Simulation summary

- zinc-blende ZnS (No. 216), lead replacing zinc: HSE06 hybrid DFT distance from the Pb atom to its nearest neighbour, S (charge +2) 2.50 Å, displacement of the Pb atom from the lattice site (charge +2) 0.05 Å, distance from the Pb atom to its nearest neighbour, S (charge +1) 2.59 Å, displacement of the Pb atom from the lattice site (charge +1) 0.04 Å, distance from the Pb atom to its nearest neighbour, S (charge 0) 2.69 Å, displacement of the Pb atom from the lattice site (charge 0) 0.20 Å